Relaxed structures from a DFT study of these cases, among others:
- the reaction H(surface) + HBr(g) → Br(surface) + H2(g) on diamond(100)-(2×1), with one H on each dimer atom, after replacing 1.0 H per nm² by Br
- the reaction H(surface) + 1/2 Br2(g) → Br(surface) + 1/2 H2(g) on diamond(100)-(2×1), with one H on each dimer atom, after replacing 1.0 H per nm² by Br
- the removal of one surface atom as CBr(g) on diamond(100)-(2×1), with one H on each dimer atom, after replacing 1.0 H per nm² by Br
- the removal of one surface atom as CH(g) on diamond(100)-(2×1), with one H on each dimer atom
- the reaction H(surface) + HBr(g) → Br(surface) + H2(g) on diamond(100)-(2×1), with one H on each dimer atom, after replacing 4.0 H per nm² by Br
- the reaction H(surface) + 1/2 Br2(g) → Br(surface) + 1/2 H2(g) on diamond(100)-(2×1), with one H on each dimer atom, after replacing 4.0 H per nm² by Br
- the removal of one surface atom as CBr(g) on diamond(100)-(2×1), with one H on each dimer atom, after replacing 4.0 H per nm² by Br
- the removal of one surface atom as CBr2(g) on diamond(100)-(2×1), with one H on each dimer atom, after replacing 4.0 H per nm² by Br

They can include metastable forms and reference structures, such as a clean host or a free molecule. Learned potentials proposed many of the starting structures, and made any amorphous part.

The starting surface (128 C and 32 H atoms), relaxed in r2SCAN+rVV10 with the first 64 atoms held:
160
Lattice="10.0616 0 0 0 10.0616 0 0 0 28" pbc="T T F"
H 0 0.053 2.001
H 2.515 0.054 2
H 5.031 0.055 2
H 7.546 0.054 2
H 0 2.539 2.028
H 2.516 2.54 2.028
H 5.031 2.541 2.029
H 7.546 2.54 2.028
H 0 5.085 2
H 2.516 5.085 2
H 5.031 5.085 2.001
H 7.546 5.085 2
H 0 7.57 2.028
H 2.517 7.57 2.029
H 5.031 7.57 2.028
H 7.544 7.57 2.029
C 0 0.473 3.012
C 2.515 0.473 3.011
C 5.031 0.474 3.012
C 7.546 0.473 3.011
C 0 2.096 3.029
C 2.515 2.097 3.029
C 5.031 2.097 3.03
C 7.546 2.097 3.029
C 0 5.504 3.012
C 2.515 5.504 3.012
C 5.031 5.504 3.012
C 7.546 5.504 3.012
C 0 7.127 3.03
C 2.516 7.127 3.03
C 5.031 7.127 3.029
C 7.546 7.127 3.03
C 1.258 0.11 3.818
C 3.773 0.11 3.818
C 6.288 0.11 3.818
C 8.804 0.11 3.818
C 1.258 2.446 3.843
C 3.773 2.446 3.844
C 6.289 2.446 3.844
C 8.804 2.446 3.843
C 1.258 5.141 3.818
C 3.773 5.141 3.819
C 6.288 5.141 3.819
C 8.804 5.141 3.818
C 1.258 7.477 3.843
C 3.774 7.477 3.843
C 6.288 7.477 3.843
C 8.804 7.477 3.843
C 1.258 3.808 4.638
C 3.773 3.808 4.638
C 6.289 3.808 4.638
C 8.804 3.808 4.638
C 1.258 8.839 4.638
C 3.773 8.839 4.638
C 6.288 8.839 4.638
C 8.804 8.839 4.638
C 1.258 1.258 4.823
C 3.773 1.258 4.823
C 6.288 1.258 4.823
C 8.804 1.258 4.823
C 1.258 6.289 4.823
C 3.773 6.289 4.824
C 6.288 6.289 4.824
C 8.804 6.289 4.823
C 0 3.809 5.563
C 2.515 3.809 5.563
C 5.031 3.809 5.563
C 7.546 3.809 5.563
C 0 8.839 5.563
C 2.516 8.839 5.563
C 5.031 8.839 5.563
C 7.546 8.839 5.563
C 0 1.261 5.675
C 2.515 1.261 5.675
C 5.031 1.261 5.675
C 7.546 1.261 5.675
C 0 6.292 5.675
C 2.515 6.292 5.675
C 5.031 6.291 5.675
C 7.546 6.292 5.675
C 0 2.556 6.457
C 2.515 2.556 6.457
C 5.031 2.556 6.457
C 7.546 2.556 6.457
C 0 7.587 6.457
C 2.515 7.587 6.457
C 5.031 7.587 6.457
C 7.546 7.587 6.457
C 0 0.009 6.568
C 2.515 0.008 6.569
C 5.031 0.008 6.568
C 7.546 0.008 6.568
C 0 5.039 6.569
C 2.515 5.039 6.569
C 5.031 5.039 6.569
C 7.546 5.039 6.569
C 1.258 2.558 7.308
C 3.773 2.558 7.308
C 6.288 2.558 7.308
C 8.804 2.558 7.308
C 1.258 7.589 7.308
C 3.773 7.589 7.308
C 6.289 7.589 7.308
C 8.804 7.589 7.308
C 1.258 0.009 7.494
C 3.773 0.009 7.494
C 6.288 0.009 7.494
C 8.804 0.009 7.494
C 1.258 5.04 7.494
C 3.773 5.04 7.494
C 6.288 5.04 7.494
C 8.804 5.04 7.494
C 1.258 1.371 8.289
C 3.773 1.371 8.289
C 6.289 1.371 8.289
C 8.804 1.371 8.289
C 1.258 3.707 8.313
C 3.773 3.707 8.313
C 6.288 3.707 8.313
C 8.804 3.707 8.313
C 1.258 6.402 8.289
C 3.773 6.402 8.289
C 6.289 6.402 8.289
C 8.804 6.402 8.289
C 1.258 8.738 8.313
C 3.773 8.738 8.313
C 6.289 8.738 8.313
C 8.804 8.738 8.313
C 0 1.721 9.102
C 2.515 1.722 9.102
C 5.031 1.722 9.102
C 7.546 1.722 9.102
C 0 3.344 9.119
C 2.515 3.344 9.119
C 5.031 3.344 9.119
C 7.546 3.344 9.119
C 0 6.752 9.102
C 2.515 6.752 9.102
C 5.031 6.752 9.102
C 7.546 6.752 9.102
C 0 8.375 9.119
C 2.515 8.375 9.119
C 5.031 8.375 9.119
C 7.546 8.375 9.119
H -0.001 1.281 10.104
H 2.516 1.28 10.104
H 5.031 1.281 10.104
H 7.546 1.281 10.104
H -0.001 3.763 10.131
H 2.516 3.763 10.13
H 5.031 3.763 10.131
H 7.546 3.763 10.131
H 0 6.311 10.104
H 2.515 6.311 10.104
H 5.031 6.312 10.104
H 7.546 6.312 10.104
H -0.001 8.794 10.131
H 2.516 8.795 10.131
H 5.031 8.794 10.131
H 7.546 8.795 10.13

A gas (1 C and 1 H atoms, net moment 1 μB), relaxed in r2SCAN+rVV10:
2
pbc="F F F"
C 0.136 -0.022 -0.541
H -0.136 0.022 0.541

The surface at one coverage (1 Br, 128 C and 31 H atoms), relaxed in r2SCAN+rVV10 with the first 64 atoms held:
160
Lattice="10.0616 0 0 0 10.0616 0 0 0 28" pbc="T T F"
H 0 0.053 2.001
H 2.515 0.054 2
H 5.031 0.055 2
H 7.546 0.054 2
H 0 2.539 2.028
H 2.516 2.54 2.028
H 5.031 2.541 2.029
H 7.546 2.54 2.028
H 0 5.085 2
H 2.516 5.085 2
H 5.031 5.085 2.001
H 7.546 5.085 2
H 0 7.57 2.028
H 2.517 7.57 2.029
H 5.031 7.57 2.028
H 7.544 7.57 2.029
C 0 0.473 3.012
C 2.515 0.473 3.011
C 5.031 0.474 3.012
C 7.546 0.473 3.011
C 0 2.096 3.029
C 2.515 2.097 3.029
C 5.031 2.097 3.03
C 7.546 2.097 3.029
C 0 5.504 3.012
C 2.515 5.504 3.012
C 5.031 5.504 3.012
C 7.546 5.504 3.012
C 0 7.127 3.03
C 2.516 7.127 3.03
C 5.031 7.127 3.029
C 7.546 7.127 3.03
C 1.258 0.11 3.818
C 3.773 0.11 3.818
C 6.288 0.11 3.818
C 8.804 0.11 3.818
C 1.258 2.446 3.843
C 3.773 2.446 3.844
C 6.289 2.446 3.844
C 8.804 2.446 3.843
C 1.258 5.141 3.818
C 3.773 5.141 3.819
C 6.288 5.141 3.819
C 8.804 5.141 3.818
C 1.258 7.477 3.843
C 3.774 7.477 3.843
C 6.288 7.477 3.843
C 8.804 7.477 3.843
C 1.258 3.808 4.638
C 3.773 3.808 4.638
C 6.289 3.808 4.638
C 8.804 3.808 4.638
C 1.258 8.839 4.638
C 3.773 8.839 4.638
C 6.288 8.839 4.638
C 8.804 8.839 4.638
C 1.258 1.258 4.823
C 3.773 1.258 4.823
C 6.288 1.258 4.823
C 8.804 1.258 4.823
C 1.258 6.289 4.823
C 3.773 6.289 4.824
C 6.288 6.289 4.824
C 8.804 6.289 4.823
C -0.001 3.809 5.564
C 2.515 3.809 5.562
C 5.032 3.809 5.565
C 7.546 3.81 5.565
C 0.001 8.839 5.562
C 2.516 8.839 5.563
C 5.03 8.839 5.562
C 7.546 8.839 5.562
C -0.001 1.261 5.675
C 2.515 1.26 5.673
C 5.032 1.261 5.675
C 7.546 1.261 5.675
C -0.001 6.292 5.676
C 2.515 6.292 5.675
C 5.031 6.291 5.676
C 7.546 6.292 5.676
C 0 2.557 6.458
C 2.515 2.554 6.454
C 5.031 2.557 6.458
C 7.546 2.556 6.458
C 0 7.587 6.456
C 2.515 7.586 6.457
C 5.03 7.587 6.456
C 7.546 7.587 6.456
C 0.001 0.007 6.566
C 2.515 0.007 6.567
C 5.03 0.007 6.566
C 7.546 0.007 6.566
C -0.001 5.039 6.572
C 2.515 5.039 6.569
C 5.032 5.039 6.572
C 7.546 5.04 6.573
C 1.259 2.557 7.305
C 3.771 2.557 7.305
C 6.292 2.556 7.312
C 8.801 2.556 7.312
C 1.258 7.589 7.308
C 3.773 7.589 7.309
C 6.287 7.591 7.307
C 8.805 7.591 7.307
C 1.259 0.007 7.492
C 3.772 0.007 7.492
C 6.286 0.007 7.488
C 8.806 0.007 7.488
C 1.258 5.039 7.495
C 3.773 5.039 7.495
C 6.291 5.044 7.502
C 8.802 5.044 7.502
C 1.259 1.368 8.286
C 3.772 1.368 8.286
C 6.286 1.363 8.285
C 8.807 1.363 8.285
C 1.26 3.704 8.308
C 3.771 3.704 8.308
C 6.284 3.71 8.33
C 8.809 3.711 8.329
C 1.257 6.402 8.291
C 3.774 6.402 8.291
C 6.29 6.409 8.292
C 8.803 6.409 8.292
C 1.258 8.738 8.312
C 3.773 8.738 8.312
C 6.287 8.741 8.309
C 8.805 8.741 8.309
C 0.002 1.717 9.101
C 2.515 1.72 9.101
C 5.028 1.717 9.101
C 7.546 1.695 9.092
C 0.011 3.338 9.119
C 2.515 3.342 9.117
C 5.02 3.338 9.119
C 7.546 3.31 9.113
C -0.001 6.755 9.105
C 2.515 6.753 9.104
C 5.032 6.755 9.105
C 7.546 6.771 9.103
C 0 8.377 9.119
C 2.515 8.375 9.119
C 5.031 8.377 9.119
C 7.546 8.384 9.112
H 0.001 1.281 10.104
H 2.515 1.281 10.103
H 5.03 1.281 10.104
H 7.546 1.27 10.098
H 0.02 3.752 10.127
H 2.515 3.76 10.128
H 5.011 3.752 10.127
H 2.515 6.315 10.107
H 5.036 6.316 10.108
H 7.546 6.349 10.105
H 10.057 6.316 10.108
H 2.515 8.793 10.131
H 5.032 8.797 10.13
H 7.546 8.804 10.123
H 10.06 8.797 10.129
Br 7.546 3.905 11.027

A gas (1 Br and 1 C atoms, net moment 1 μB), relaxed in r2SCAN+rVV10:
2
pbc="F F F"
C 0 0.008 -0.91
Br 0 -0.008 0.91

The surface at one coverage (4 Br, 128 C and 28 H atoms), relaxed in r2SCAN+rVV10 with the first 64 atoms held:
160
Lattice="10.0616 0 0 0 10.0616 0 0 0 28" pbc="T T F"
H 0 0.053 2.001
H 2.515 0.054 2
H 5.031 0.055 2
H 7.546 0.054 2
H 0 2.539 2.028
H 2.516 2.54 2.028
H 5.031 2.541 2.029
H 7.546 2.54 2.028
H 0 5.085 2
H 2.516 5.085 2
H 5.031 5.085 2.001
H 7.546 5.085 2
H 0 7.57 2.028
H 2.517 7.57 2.029
H 5.031 7.57 2.028
H 7.544 7.57 2.029
C 0 0.473 3.012
C 2.515 0.473 3.011
C 5.031 0.474 3.012
C 7.546 0.473 3.011
C 0 2.096 3.029
C 2.515 2.097 3.029
C 5.031 2.097 3.03
C 7.546 2.097 3.029
C 0 5.504 3.012
C 2.515 5.504 3.012
C 5.031 5.504 3.012
C 7.546 5.504 3.012
C 0 7.127 3.03
C 2.516 7.127 3.03
C 5.031 7.127 3.029
C 7.546 7.127 3.03
C 1.258 0.11 3.818
C 3.773 0.11 3.818
C 6.288 0.11 3.818
C 8.804 0.11 3.818
C 1.258 2.446 3.843
C 3.773 2.446 3.844
C 6.289 2.446 3.844
C 8.804 2.446 3.843
C 1.258 5.141 3.818
C 3.773 5.141 3.819
C 6.288 5.141 3.819
C 8.804 5.141 3.818
C 1.258 7.477 3.843
C 3.774 7.477 3.843
C 6.288 7.477 3.843
C 8.804 7.477 3.843
C 1.258 3.808 4.638
C 3.773 3.808 4.638
C 6.289 3.808 4.638
C 8.804 3.808 4.638
C 1.258 8.839 4.638
C 3.773 8.839 4.638
C 6.288 8.839 4.638
C 8.804 8.839 4.638
C 1.258 1.258 4.823
C 3.773 1.258 4.823
C 6.288 1.258 4.823
C 8.804 1.258 4.823
C 1.258 6.289 4.823
C 3.773 6.289 4.824
C 6.288 6.289 4.824
C 8.804 6.289 4.823
C 0 3.808 5.562
C 2.515 3.809 5.563
C 5.031 3.808 5.563
C 7.546 3.809 5.563
C 0 8.839 5.562
C 2.516 8.84 5.563
C 5.031 8.839 5.562
C 7.546 8.84 5.563
C 0 1.26 5.674
C 2.515 1.261 5.677
C 5.031 1.26 5.674
C 7.546 1.261 5.677
C 0 6.291 5.674
C 2.515 6.292 5.677
C 5.031 6.29 5.675
C 7.546 6.292 5.677
C 0 2.555 6.454
C 2.515 2.559 6.458
C 5.031 2.555 6.454
C 7.546 2.559 6.458
C 0 7.586 6.454
C 2.515 7.59 6.458
C 5.031 7.586 6.454
C 7.546 7.59 6.458
C 0 0.007 6.568
C 2.515 0.007 6.569
C 5.031 0.007 6.568
C 7.546 0.007 6.57
C 0 5.038 6.568
C 2.515 5.037 6.57
C 5.031 5.038 6.569
C 7.546 5.037 6.57
C 1.254 2.556 7.307
C 3.776 2.556 7.307
C 6.285 2.556 7.307
C 8.807 2.556 7.307
C 1.254 7.587 7.307
C 3.776 7.587 7.307
C 6.285 7.587 7.307
C 8.807 7.587 7.307
C 1.257 0.009 7.495
C 3.774 0.009 7.495
C 6.288 0.009 7.495
C 8.805 0.009 7.495
C 1.257 5.04 7.495
C 3.774 5.04 7.495
C 6.288 5.04 7.495
C 8.805 5.04 7.495
C 1.259 1.368 8.286
C 3.772 1.368 8.286
C 6.29 1.368 8.286
C 8.803 1.368 8.286
C 1.262 3.709 8.318
C 3.769 3.709 8.318
C 6.292 3.709 8.318
C 8.8 3.709 8.318
C 1.259 6.399 8.286
C 3.772 6.399 8.286
C 6.29 6.399 8.286
C 8.803 6.399 8.286
C 1.262 8.74 8.318
C 3.769 8.74 8.318
C 6.292 8.74 8.318
C 8.8 8.74 8.318
C 0 1.713 9.091
C 2.515 1.718 9.104
C 5.031 1.713 9.091
C 7.546 1.718 9.104
C 0 3.319 9.107
C 2.515 3.337 9.116
C 5.031 3.319 9.107
C 7.546 3.337 9.116
C 0 6.744 9.091
C 2.515 6.749 9.104
C 5.031 6.744 9.091
C 7.546 6.749 9.104
C 0 8.35 9.106
C 2.515 8.368 9.116
C 5.031 8.35 9.107
C 7.546 8.368 9.116
H 0 1.3 10.095
H 2.515 1.284 10.107
H 5.031 1.3 10.095
H 7.546 1.284 10.107
H 2.515 3.753 10.119
H 7.546 3.753 10.119
H 0 6.331 10.095
H 2.515 6.315 10.108
H 5.031 6.331 10.095
H 7.546 6.315 10.108
H 2.515 8.784 10.119
H 7.546 8.784 10.119
Br 0 3.923 11.004
Br 5.031 3.923 11.004
Br 0 8.954 11.004
Br 5.031 8.954 11.004

A gas (2 Br and 1 C atoms), relaxed in r2SCAN+rVV10:
3
pbc="F F F"
C -0.004 -0.226 -0.688
Br 1.551 0.119 0.333
Br -1.548 0.106 0.355

The surface at one coverage (8 Br, 128 C and 24 H atoms), relaxed in r2SCAN+rVV10 with the first 64 atoms held:
160
Lattice="10.0616 0 0 0 10.0616 0 0 0 28" pbc="T T F"
H 0 0.053 2.001
H 2.515 0.054 2
H 5.031 0.055 2
H 7.546 0.054 2
H 0 2.539 2.028
H 2.516 2.54 2.028
H 5.031 2.541 2.029
H 7.546 2.54 2.028
H 0 5.085 2
H 2.516 5.085 2
H 5.031 5.085 2.001
H 7.546 5.085 2
H 0 7.57 2.028
H 2.517 7.57 2.029
H 5.031 7.57 2.028
H 7.544 7.57 2.029
C 0 0.473 3.012
C 2.515 0.473 3.011
C 5.031 0.474 3.012
C 7.546 0.473 3.011
C 0 2.096 3.029
C 2.515 2.097 3.029
C 5.031 2.097 3.03
C 7.546 2.097 3.029
C 0 5.504 3.012
C 2.515 5.504 3.012
C 5.031 5.504 3.012
C 7.546 5.504 3.012
C 0 7.127 3.03
C 2.516 7.127 3.03
C 5.031 7.127 3.029
C 7.546 7.127 3.03
C 1.258 0.11 3.818
C 3.773 0.11 3.818
C 6.288 0.11 3.818
C 8.804 0.11 3.818
C 1.258 2.446 3.843
C 3.773 2.446 3.844
C 6.289 2.446 3.844
C 8.804 2.446 3.843
C 1.258 5.141 3.818
C 3.773 5.141 3.819
C 6.288 5.141 3.819
C 8.804 5.141 3.818
C 1.258 7.477 3.843
C 3.774 7.477 3.843
C 6.288 7.477 3.843
C 8.804 7.477 3.843
C 1.258 3.808 4.638
C 3.773 3.808 4.638
C 6.289 3.808 4.638
C 8.804 3.808 4.638
C 1.258 8.839 4.638
C 3.773 8.839 4.638
C 6.288 8.839 4.638
C 8.804 8.839 4.638
C 1.258 1.258 4.823
C 3.773 1.258 4.823
C 6.288 1.258 4.823
C 8.804 1.258 4.823
C 1.258 6.289 4.823
C 3.773 6.289 4.824
C 6.288 6.289 4.824
C 8.804 6.289 4.823
C 0 3.81 5.562
C 2.515 3.808 5.564
C 5.031 3.81 5.562
C 7.546 3.808 5.564
C 0 8.841 5.562
C 2.516 8.839 5.564
C 5.031 8.84 5.562
C 7.546 8.839 5.564
C 0 1.261 5.676
C 2.515 1.26 5.674
C 5.031 1.261 5.676
C 7.546 1.26 5.674
C 0 6.292 5.676
C 2.515 6.291 5.674
C 5.031 6.292 5.676
C 7.546 6.291 5.674
C 0 2.559 6.456
C 2.515 2.552 6.456
C 5.031 2.559 6.456
C 7.546 2.552 6.456
C 0 7.59 6.456
C 2.515 7.583 6.456
C 5.031 7.59 6.456
C 7.546 7.583 6.456
C 0 0.007 6.569
C 2.515 0.01 6.569
C 5.031 0.007 6.569
C 7.546 0.01 6.569
C 0 5.038 6.569
C 2.515 5.041 6.569
C 5.031 5.037 6.569
C 7.546 5.041 6.569
C 1.258 2.559 7.307
C 3.773 2.559 7.307
C 6.289 2.558 7.307
C 8.804 2.559 7.307
C 1.258 7.589 7.307
C 3.773 7.589 7.307
C 6.289 7.589 7.307
C 8.804 7.589 7.307
C 1.258 0.009 7.495
C 3.773 0.009 7.495
C 6.289 0.009 7.495
C 8.804 0.009 7.495
C 1.258 5.04 7.495
C 3.773 5.04 7.496
C 6.289 5.04 7.496
C 8.804 5.04 7.495
C 1.259 1.366 8.29
C 3.772 1.366 8.291
C 6.289 1.366 8.291
C 8.803 1.366 8.29
C 1.257 3.712 8.315
C 3.774 3.712 8.315
C 6.288 3.712 8.315
C 8.805 3.712 8.315
C 1.259 6.397 8.291
C 3.772 6.397 8.291
C 6.289 6.397 8.291
C 8.803 6.397 8.291
C 1.257 8.743 8.315
C 3.774 8.743 8.315
C 6.288 8.743 8.315
C 8.805 8.743 8.315
C 2.515 1.709 9.084
C 7.546 1.709 9.084
C 0 1.753 9.101
C 5.031 1.753 9.101
C 2.515 3.313 9.118
C 7.546 3.313 9.118
C 0 3.356 9.1
C 5.031 3.356 9.1
C 2.515 6.74 9.084
C 7.546 6.74 9.084
C 0 6.784 9.101
C 5.031 6.784 9.101
C 2.515 8.344 9.118
C 7.546 8.344 9.118
C 0 8.387 9.1
C 5.031 8.387 9.1
H 2.515 1.279 10.079
H 7.546 1.279 10.079
H 0 3.763 10.104
H 5.031 3.763 10.104
H 2.515 6.31 10.079
H 7.546 6.31 10.079
H 0 8.794 10.104
H 5.031 8.794 10.104
Br 0 1.185 10.976
Br 5.031 1.185 10.977
Br 2.515 3.852 11.003
Br 7.546 3.851 11.003
Br 0 6.216 10.976
Br 5.031 6.215 10.977
Br 2.515 8.882 11.003
Br 7.546 8.882 11.003

The surface at one coverage (12 Br, 128 C and 20 H atoms), relaxed in r2SCAN+rVV10 with the first 64 atoms held:
160
Lattice="10.0616 0 0 0 10.0616 0 0 0 28" pbc="T T F"
H 0 0.053 2.001
H 2.515 0.054 2
H 5.031 0.055 2
H 7.546 0.054 2
H 0 2.539 2.028
H 2.516 2.54 2.028
H 5.031 2.541 2.029
H 7.546 2.54 2.028
H 0 5.085 2
H 2.516 5.085 2
H 5.031 5.085 2.001
H 7.546 5.085 2
H 0 7.57 2.028
H 2.517 7.57 2.029
H 5.031 7.57 2.028
H 7.544 7.57 2.029
C 0 0.473 3.012
C 2.515 0.473 3.011
C 5.031 0.474 3.012
C 7.546 0.473 3.011
C 0 2.096 3.029
C 2.515 2.097 3.029
C 5.031 2.097 3.03
C 7.546 2.097 3.029
C 0 5.504 3.012
C 2.515 5.504 3.012
C 5.031 5.504 3.012
C 7.546 5.504 3.012
C 0 7.127 3.03
C 2.516 7.127 3.03
C 5.031 7.127 3.029
C 7.546 7.127 3.03
C 1.258 0.11 3.818
C 3.773 0.11 3.818
C 6.288 0.11 3.818
C 8.804 0.11 3.818
C 1.258 2.446 3.843
C 3.773 2.446 3.844
C 6.289 2.446 3.844
C 8.804 2.446 3.843
C 1.258 5.141 3.818
C 3.773 5.141 3.819
C 6.288 5.141 3.819
C 8.804 5.141 3.818
C 1.258 7.477 3.843
C 3.774 7.477 3.843
C 6.288 7.477 3.843
C 8.804 7.477 3.843
C 1.258 3.808 4.638
C 3.773 3.808 4.638
C 6.289 3.808 4.638
C 8.804 3.808 4.638
C 1.258 8.839 4.638
C 3.773 8.839 4.638
C 6.288 8.839 4.638
C 8.804 8.839 4.638
C 1.258 1.258 4.823
C 3.773 1.258 4.823
C 6.288 1.258 4.823
C 8.804 1.258 4.823
C 1.258 6.289 4.823
C 3.773 6.289 4.824
C 6.288 6.289 4.824
C 8.804 6.289 4.823
C 2.522 3.788 5.483
C 5.027 3.795 5.513
C 7.551 3.795 5.513
C 10.055 3.788 5.483
C 0.002 8.827 5.494
C 2.516 8.83 5.495
C 5.032 8.832 5.497
C 7.542 8.829 5.495
C 0.003 1.268 5.713
C 2.514 1.266 5.713
C 5.03 1.267 5.713
C 7.546 1.27 5.713
C 2.519 6.299 5.745
C 10.057 6.298 5.746
C 5.029 6.304 5.767
C 7.548 6.303 5.768
C 0.002 2.607 6.472
C 2.514 2.606 6.475
C 5.03 2.604 6.486
C 7.548 2.604 6.484
C 0.005 4.931 6.502
C 2.509 4.933 6.501
C 0.001 7.671 6.537
C 2.517 7.671 6.537
C 5.032 7.679 6.545
C 7.542 7.678 6.545
C 0.003 10.012 6.499
C 2.514 10.001 6.488
C 5.031 10.004 6.489
C 7.544 10.015 6.499
C 5.021 4.952 6.584
C 7.557 4.95 6.585
C 8.805 9.645 7.212
C 1.258 2.943 7.298
C 3.771 2.909 7.309
C 6.29 2.896 7.32
C 8.808 2.898 7.306
C 3.727 4.538 7.347
C 1.258 4.575 7.262
C 1.259 8.058 7.349
C 1.261 9.668 7.287
C 3.772 9.674 7.279
C 6.285 9.675 7.288
C 6.288 4.541 7.362
C 8.849 4.533 7.352
C 3.775 8.072 7.359
C 6.287 8.07 7.368
C 8.802 8.092 7.351
H 1.257 5.009 8.246
H 1.264 0.021 8.288
H 3.77 0.04 8.276
H 6.282 0.037 8.284
C 1.259 2.342 8.658
C 3.778 2.314 8.67
C 6.292 2.277 8.683
C 8.804 2.256 8.65
C 1.257 7.757 8.807
C 3.777 7.814 8.834
C 6.288 7.811 8.848
C 8.799 7.892 8.838
Br 6.288 5.01 9.231
Br 9.248 5 9.25
C 7.562 2.046 9.32
C 0.012 2.082 9.295
C 2.509 2.116 9.305
C 5.017 2.08 9.329
Br 3.325 4.994 9.251
C 2.509 7.75 9.492
C 0.006 7.788 9.494
C 5.024 7.779 9.528
C 7.546 7.818 9.53
C 0.019 1.671 10.664
C 2.503 1.704 10.671
C 4.985 1.822 10.745
C 7.596 1.789 10.737
C 0.001 7.503 10.904
C 2.509 7.476 10.904
C 5.02 7.572 10.969
C 7.551 7.598 10.969
C 1.264 1.356 11.247
C 8.831 1.713 11.37
C 3.751 1.762 11.38
C 6.293 1.849 11.495
C 1.25 7.11 11.47
C 6.288 7.375 11.592
C 3.739 7.517 11.605
C 8.832 7.554 11.606
Br 6.316 3.695 12.329
Br 1.29 0.079 12.616
Br 1.232 5.612 12.641
Br 6.271 0.338 12.765
Br 3.598 2.14 13.231
Br 8.982 2.064 13.227
Br 6.298 6.487 13.268
Br 3.542 7.85 13.466
Br 9.027 7.906 13.462

The surface at one coverage (12 Br, 128 C and 20 H atoms, net moment 2 μB), relaxed in r2SCAN+rVV10 with the first 64 atoms held:
160
Lattice="10.0616 0 0 0 10.0616 0 0 0 28" pbc="T T F"
H 0 0.053 2.001
H 2.515 0.054 2
H 5.031 0.055 2
H 7.546 0.054 2
H 0 2.539 2.028
H 2.516 2.54 2.028
H 5.031 2.541 2.029
H 7.546 2.54 2.028
H 0 5.085 2
H 2.516 5.085 2
H 5.031 5.085 2.001
H 7.546 5.085 2
H 0 7.57 2.028
H 2.517 7.57 2.029
H 5.031 7.57 2.028
H 7.544 7.57 2.029
C 0 0.473 3.012
C 2.515 0.473 3.011
C 5.031 0.474 3.012
C 7.546 0.473 3.011
C 0 2.096 3.029
C 2.515 2.097 3.029
C 5.031 2.097 3.03
C 7.546 2.097 3.029
C 0 5.504 3.012
C 2.515 5.504 3.012
C 5.031 5.504 3.012
C 7.546 5.504 3.012
C 0 7.127 3.03
C 2.516 7.127 3.03
C 5.031 7.127 3.029
C 7.546 7.127 3.03
C 1.258 0.11 3.818
C 3.773 0.11 3.818
C 6.288 0.11 3.818
C 8.804 0.11 3.818
C 1.258 2.446 3.843
C 3.773 2.446 3.844
C 6.289 2.446 3.844
C 8.804 2.446 3.843
C 1.258 5.141 3.818
C 3.773 5.141 3.819
C 6.288 5.141 3.819
C 8.804 5.141 3.818
C 1.258 7.477 3.843
C 3.774 7.477 3.843
C 6.288 7.477 3.843
C 8.804 7.477 3.843
C 1.258 3.808 4.638
C 3.773 3.808 4.638
C 6.289 3.808 4.638
C 8.804 3.808 4.638
C 1.258 8.839 4.638
C 3.773 8.839 4.638
C 6.288 8.839 4.638
C 8.804 8.839 4.638
C 1.258 1.258 4.823
C 3.773 1.258 4.823
C 6.288 1.258 4.823
C 8.804 1.258 4.823
C 1.258 6.289 4.823
C 3.773 6.289 4.824
C 6.288 6.289 4.824
C 8.804 6.289 4.823
C 2.522 3.797 5.51
C 5.027 3.787 5.486
C 7.55 3.787 5.486
C 10.055 3.797 5.51
C 0.002 8.829 5.493
C 2.517 8.833 5.495
C 5.032 8.829 5.497
C 7.542 8.826 5.495
C 2.517 1.268 5.712
C 5.034 1.266 5.715
C 7.543 1.268 5.716
C 10.06 1.27 5.713
C 5.028 6.299 5.746
C 7.548 6.298 5.747
C 2.518 6.305 5.764
C 10.059 6.304 5.764
C 2.519 2.607 6.479
C 5.035 2.605 6.481
C 7.543 2.606 6.48
C 10.058 2.608 6.479
C 5.038 4.932 6.504
C 7.539 4.931 6.504
C 0.002 7.676 6.536
C 2.518 7.678 6.537
C 5.032 7.67 6.542
C 7.541 7.668 6.541
C 0.001 10.013 6.501
C 2.516 10.004 6.489
C 5.033 10 6.489
C 7.542 10.01 6.5
C 2.526 4.955 6.582
C 10.05 4.954 6.582
C 8.802 9.636 7.212
C 1.258 2.904 7.299
C 3.782 2.911 7.308
C 6.289 2.939 7.32
C 8.796 2.904 7.309
C 3.818 4.541 7.347
C 8.758 4.54 7.35
C 6.288 4.577 7.269
C 1.259 8.063 7.349
C 8.801 8.087 7.347
C 1.261 9.671 7.286
C 3.775 9.673 7.28
C 6.285 9.669 7.289
C 1.257 4.539 7.356
C 3.776 8.069 7.358
C 6.287 8.057 7.366
H 6.288 5.018 8.25
H 1.263 0.024 8.287
H 3.776 0.037 8.277
H 6.284 0.032 8.286
C 1.258 2.291 8.648
C 3.777 2.313 8.667
C 6.29 2.331 8.692
C 8.802 2.278 8.656
C 1.257 7.769 8.806
C 3.776 7.806 8.831
C 6.288 7.785 8.846
C 8.801 7.889 8.834
Br 1.254 5.001 9.237
Br 8.358 5.016 9.246
C 0.001 2.071 9.29
C 2.515 2.099 9.297
C 5.024 2.089 9.328
C 7.559 2.067 9.322
Br 4.215 4.994 9.254
C 2.521 7.749 9.49
C 5.035 7.778 9.528
C 7.539 7.822 9.529
C 10.06 7.792 9.492
C 0.014 1.691 10.668
C 2.506 1.716 10.673
C 4.987 1.821 10.739
C 7.595 1.8 10.734
C -0.001 7.512 10.905
C 2.515 7.483 10.906
C 5.025 7.607 10.971
C 7.55 7.637 10.971
C 1.264 1.384 11.253
C 8.829 1.742 11.372
C 3.753 1.778 11.378
C 6.292 1.874 11.485
C 1.252 7.129 11.475
C 6.29 7.43 11.602
C 3.743 7.548 11.608
C 8.833 7.587 11.607
Br 6.307 3.773 12.203
Br 1.285 0.134 12.646
Br 1.234 5.689 12.717
Br 6.277 0.421 12.813
Br 3.604 2.208 13.219
Br 8.977 2.151 13.219
Br 6.301 6.521 13.266
Br 3.559 7.918 13.461
Br 9.015 7.973 13.457
